First-principles data

## Ga5Co4Mn [P4/mmm, no. 123]
r²SCAN results
modulus of rigidity (G): 76 GPa
modulus of elasticity in tension: 196 GPa

## Hf6CN2 [P-31m, no. 162]
r²SCAN results
modulus of rigidity (G): 75 GPa
modulus of elasticity in tension: 197 GPa

## Zn2AgNd [Pnma, no. 62]
r²SCAN results
modulus of rigidity (G): 27 GPa
modulus of elasticity in tension: 73 GPa

## InSr3P3 [Pnma, no. 62]
r²SCAN+rVV10 results
modulus of rigidity (G): 28 GPa
modulus of elasticity in tension: 70 GPa

## BaKPSe4 [Pnma, no. 62]
r²SCAN+rVV10 results
modulus of rigidity (G): 9 GPa
modulus of elasticity in tension: 23 GPa

## Pt6SrAs2 [Pa-3, no. 205]
r²SCAN results
modulus of rigidity (G): 42 GPa
modulus of elasticity in tension: 117 GPa

## Al2Co3Fe [P4/mmm, no. 123]
r²SCAN+rVV10 results
modulus of rigidity (G): 128 GPa
modulus of elasticity in tension: 314 GPa

## V4Co3CaO12 [Im-3, no. 204]
r²SCAN results
modulus of rigidity (G): 105 GPa
modulus of elasticity in tension: 271 GPa

## Ru2Y5O12 [C2/m, no. 12]
r²SCAN results
modulus of rigidity (G): 74 GPa
modulus of elasticity in tension: 195 GPa

## Al2Cu4Y [I4/mmm, no. 139]
r²SCAN results
modulus of rigidity (G): 59 GPa
modulus of elasticity in tension: 153 GPa

## K2NaTiOF5 [I4mm]
r²SCAN results
modulus of rigidity (G): 29 GPa
modulus of elasticity in tension: 73 GPa

## Zr3NaN4 [R-3m, no. 166]
r²SCAN results
modulus of rigidity (G): 103 GPa
modulus of elasticity in tension: 253 GPa

## Zn2MgTe3 [Cc, no. 9]
r²SCAN+rVV10 results
modulus of rigidity (G): 20 GPa
modulus of elasticity in tension: 52 GPa

## Sb16Se3 [R-3m, no. 166]
r²SCAN+rVV10 results
modulus of rigidity (G): 26 GPa
modulus of elasticity in tension: 64 GPa

## Nb4Cu2O11 [Cc, no. 9]
r²SCAN results
modulus of rigidity (G): 33 GPa
modulus of elasticity in tension: 92 GPa

## Y3BeGe2 [Pnma]
r²SCAN+rVV10 results
modulus of rigidity (G): 59 GPa
modulus of elasticity in tension: 141 GPa